Simulation summary

r2SCAN+rVV10 gives AgC4NH3I (P-1) an exfoliation energy E_exf with the layer frozen at its bulk geometry of 15.4 meV/Å^2, an interlayer d-spacing of the bulk of 6.66 Å and a distance of closest approach between atoms of different layers of 3.07 Å. r2SCAN+rVV10 predicts that Zn(IO3)(OH) (Cc) has an exfoliation energy E_exf with the layer frozen at its bulk geometry of 45.7 meV/Å^2, an interlayer d-spacing of the bulk of 5.61 Å and a distance of closest approach between atoms of different layers of 2.83 Å. r2SCAN+rVV10 predicts that C4H5N9Zn (P21/c) has an exfoliation energy E_exf with the layer frozen at its bulk geometry of 30.8 meV/Å^2, an interlayer d-spacing of the bulk of 5.91 Å and a distance of closest approach between atoms of different layers of 2.28 Å. r2SCAN+rVV10 gives PbGa2ZrCl8 (P2/m) an exfoliation energy E_exf with the layer frozen at its bulk geometry of 13.7 meV/Å^2, an interlayer d-spacing of the bulk of 4.79 Å and a distance of closest approach between atoms of different layers of 3.14 Å.